Simulation summary

| crystal | system | functional | remark | Al 2p3/2 BE (vs. E_vac of the adsorbate-free surface, one-point calibration to experiment) [eV] |
|---|---|---|---|---|
| bare a-Al₂O₃ | surface Al atom (bonded to 3 O, and to Br of the adsorbate; 0.1 Å below the adsorbate-free surface's top heavy atom) beside reacted HBr (split into Br (on Al) and H (on O)), surface coverage 0.90 nm⁻² | PBEsol ΔSCF on r²SCAN+rVV10 geometries | its lab check passed, but had no case like this; one small patch, and a learned potential made the glass; its calibration, in a metal, may not carry over; other products may be lower | 79.71 |